Simulation summary

compound	symmetry	system	functional	remark	surface energy γ [J/m^2]
francium sodium iron chloride Fr2NaFeCl6	Fm-3m	(110)-oriented surface, film thickness 7.3 Å	DFT (PBEsol)	-	0.19
Ta-Rh compound TaRh3	P63/mmc	(0001)-oriented surface, film thickness 19.9 Å	r2SCAN+D3(BJ)	-	3.14
potassium palladium telluride K2PdTe2	Immm	(100)-oriented surface, film thickness 6.0 Å	DFT (PBEsol)	-	0.59
Sc5CoNi4	P4/mmm	(110) surface, 8.8 Å film	DFT (r2SCAN)	doubtful: it includes the strain energy of another functional's geometry	1.50
lutetium tungsten oxide LuWO4	P2/c	(010)-oriented surface, film thickness 16.4 Å	DFT (r2SCAN)	-	0.84
Ti3Pt3Ge2Si	Imm2	(100)-oriented surface, film thickness 4.2 Å	hybrid DFT (HSE06)	doubtful: it includes the strain energy of another functional's geometry	2.07
Y-Ru-Ag compound Y6Ru5Ag	Immm	(001)-oriented surface, film thickness 21.5 Å	WC	doubtful: it includes the strain energy of another functional's geometry	1.85
RbSrCl2Br	P4/mbm	(100)-oriented surface, film thickness 7.6 Å	DFT (r2SCAN)	-	0.25